DFT results

Q: What does r2SCAN meta-GGA give for orthorhombic Hf-Pt-Cu compound HfPtCu (space group Cmcm)?
A: The ε″ (interband, 3 eV) is 11 and the ε″ (interband, 5 eV) is 8.3.